Computed values

With DFT (LDA), we obtain for a free-standing 2D crystal of BiSbTe3 (R3m, #160) (1 monolayer) (remark: doubtful) an electron affinity of 4.5 eV.

With DFT (LDA), we obtain for the YMnAl(100) surface (P4/nmm, #129) (slab thickness = 6.3 Å) a calculated band gap of 0.0 eV.

Calculations on the CsK(110) surface (P4/mmm, #123) (slab thickness = 12.2 Å) with DFT-PBEsol (remark: doubtful) yield a density of states within about 0.2 eV of the Fermi level of 0.935 states/eV per atom.

With DFT-r2SCAN, we obtain for Zr substituting for Ti in TiGeSi (Fdd2) (25% Zr) a density of states within about 0.4 eV of the Fermi level of 0.329 states/eV per atom.

Calculations on Sb2AsNF (C2/m) with DFT-PBE yield a volume of 22 Å³ per atom.

Calculations on the Co3Cu(111) surface (Pm-3m, #221) (slab thickness = 6.1 Å) with PW91 (remark: doubtful: it includes the strain energy of another functional's geometry) yield a surface energy of 1.8 J/m².

Calculations on In5GaAl2P6Sb2 (Pm, #6) with MACE-MPA-0+D3(BJ) (machine-learned potential) yield a longitudinal speed of sound in a polycrystal of 4.569 km/s, a transverse speed of sound in a polycrystal of 2.186 km/s and an elastic Debye temperature of 248.8 K.

Calculations on a neutral La vacancy in LaYO3 (P21/m, #11) (30-atom supercell) with RPBE yield a net spin moment of the cell of 3 μB and a largest spin moment on one atom of 0.408 μB.